Computed values

formula & space group & functional & remark & formation energy from the elements [eV/atom] & measured \\
\hline
TlInPd2F6 & Fm-3m & r²SCAN & - & -1.54 & - \\
Gd4O4SeS & C2/m & MACE-MPA-0 (machine-learned potential) & - & -3.22 & - \\
Rb2K3NaF6 & C2 & LDA & doubtful: it includes the strain energy of another functional's geometry & -2.79 & - \\
BaSrIn & F-43m, No. 216 & GGA-PBEsol & - & -0.23 & - \\
Ca₂P₂O₇ & C2/m, No. 12 & MACE-MPA-0+D3(BJ) (machine-learned potential) & - & -3.00 & Ca2P2O7 (phase not stated): formation enthalpy -797 kcal/mol (308 K) \\
K₂SrCdCl₆ & Fm-3m, No. 225 & r²SCAN & - & -2.10 & - \\
Na₂NiO₂ & R-3m, No. 166 & GGA-PBEsol & - & -0.90 & - \\
Ge3Pb3C2 & Pmm2 & GGA-PBEsol & - & 0.56 & - \\